First-principles data

C3Si12Sn (space group Fmm2) by PET-MAD-S 1.6 (machine-learned potential) (remark: doubtful: the cell and its end members may not have kept one structure) -> alloy formation enthalpy from the P-4m2 parent compounds CSi3 and SnSi3 129.4 meV/atom
Ta3Ge2 (space group P4/mbm) by PBEsol -> E_f -0.35 eV/atom
NZr2 (101) (space group I41/amd), 8.1 Å thick by vdW-DF -> work function Φ 2.34 eV
kesterite copper zinc tin selenide, Ir(Cu) (site 1 of 2), substituted fraction x = 1/10 by HSE06 -> theoretical largest energy gap near the Fermi level 0.238 eV, theoretical HOMO-LUMO gap 0.185 eV [experimental value: undoped Cu2ZnSnSe4 (I-4): band gap 1.05 eV (single crystal, electrolyte electroreflectance)]
sulvanite-type copper vanadium telluride, Zn(Cu), substituted fraction x = 1/12 by r2SCAN -> cell parameter a 5.932 Å, average nearest-neighbor distance at the 4-coordinate dopant site 2.619 Å, change in average atomic volume 1.318 %
Ge2Hf2Ta (space group P4/mbm) by r2SCAN -> atomic volume 17.8 Å³ per atom
CoCuPtTi (space group Pmmm) by PBEsol+DMFT -> largest persistent d-electron local moment in the paramagnet 0.077 Bohr magnetons, maximum equal-time d-shell moment 1.591 Bohr magnetons
Ir7La3Rh2 (space group C2/m) by HISS -> D(E) averaged from about 0.4 eV below to about 0.4 eV above EF 0.560 states/eV per atom
CaCoGa6 (space group P4/mmm), neutral Va(Ca), 32-atom supercell by PBEsol -> D(E) averaged from about 0.4 eV below to about 0.4 eV above EF 0.461 states/eV per atom
Co8NiZr3 (space group Cm), neutral Va(Zr) (next to 12 Co and 4 Zr), 36-atom supercell by r2SCAN -> D(E) averaged from about 0.4 eV below to about 0.4 eV above EF 0.950 states/eV per atom, near-EF spin polarization -50.24 %, net spin magnetisation per cell 31.68 Bohr magnetons, max. atomic spin moment ms 1.798 Bohr magnetons
Mn3Pt12Sn (space group P4/mmm), neutral Va(Pt) (site 3 of 5), 32-atom supercell by PBEsol -> mean radial shift ⟨Δr⟩ of the defect's first neighbours (negative if inward) -0.040 Å, largest displacement of a host atom 0.068 Å
AsTe2 (11-20) (space group P-3m1), 14.5 Å thick by HLE17 -> D(E) averaged from about 0.2 eV below to about 0.2 eV above EF 0.599 states/eV per atom